| Compound | Space group | Case | Method | Remark | Result | lab value |
|---|---|---|---|---|---|---|
| TiNb₂AlC₂ | P3m1, no. 156 | - | PBEsol | without LO-TO splitting | highest zone-center phonon frequency 662 cm⁻¹ | - |
| GdTeSe₂O | P4/nmm, no. 129 | - | r2SCAN | - | elastic constant C13 23.18 GPa; elastic constant C33 98.58 GPa; elastic constant C44 19.01 GPa; largest spin moment on one atom 6.868 μB; Poisson's ratio (Hill average) 0.299; longitudinal speed of sound in a polycrystal 4.014 km/s | - |
| LuWN₃ | R3c, no. 161 | - | r2SCAN | - | volume 12 Å³ per atom | - |
| HfAl₂Mn₃ | P4/mmm, no. 123 | - | PBEsol | doubtful: it relaxed to a cell whose proportions differ from the given one's by over 8% | net magnetic moment 0.8 μB per atom | - |
| Ge7C3 | Imm2 | - | r2SCAN | without LO-TO splitting | highest zone-center phonon frequency 617 cm⁻¹ | - |
| Ti₂Bi | I4/mmm, no. 139 | (100) plane strained biaxially by +3% | HISS | - | mean in-plane stress, positive in tension 3.633 GPa | - |
| RbBaSb | F4̄3m, no. 216 | - | PBEsol | doubtful | static dielectric constant 10 | - |
| Y₂In₂Se | C2/m, no. 12 | - | r2SCAN | - | volume 26 Å³ per atom | - |
| BaHN | I4mm | - | PBEsol | - | lattice constant a 4.016 Å; lattice constant c 6.309 Å; density 4.973 g/cm³; mean distance to the nearest neighbour 1.544 Å | - |
| LiHg₂AlSe₄ | I4̄, no. 82 | (110) plane strained biaxially by +1% | r2SCAN | doubtful | mean electronic relative permittivity 6.935; long-wavelength refractive index (mean over directions) 2.633 | - |
| YPt₃B₂ | P6/mmm, no. 191 | - | r²SCAN+SOC | - | formation energy -0.6 eV per atom | - |
| Mg2Hg2ZnS5 | Cm | - | HSE06 | - | formation energy -0.9 eV per atom | - |
| ZnZr3N | Pmmm | - | MACE-MPA-0 (machine-learned potential) | - | formation energy -0.8 eV per atom | - |
| Ba3GeS4O | R3m | - | r2SCAN | - | density 4.030 g/cm³; mean distance to the nearest neighbour 2.395 Å; lattice constant a 9.356 Å; lattice constant c 10.26 Å; mean distance from O to its nearest neighbour 1.770 Å; mean distance from S to its nearest neighbour 2.449 Å | Ba3GeS4O (orthorhombic): density = 4.438 g/cm³ (calculated from X-ray cell) |
| NaGaGeSe₃S | P1, no. 1 | - | PBEsol | - | static dielectric constant 9 | - |
| Hf₈Co₂MgAg | I4/mmm, no. 139 | - | r²SCAN+rVV10 | - | density of states within about 0.4 eV of the Fermi level 0.606 states/eV per atom; spin polarisation near the Fermi level -5.91 %; largest spin moment on one atom 1.379 μB | - |